Simulation summary

At the r2SCAN molecular dynamics level, one impact of a neutral 25 eV Ar atom on H-terminated Si(100)-(2×1) with 6.8 H per nm² replaced by Cl (incident along the normal, on a line that passes 1.95 Å from Cl 1.9 Å above the top and 1.23 Å from Si 2.5 Å below the top, slab at 0 K, depths below the host's highest atom, negative above it) (remark: one trajectory, not a mean) shows a depth z of the projectile 670.3 fs into the simulation of -4.51 Å.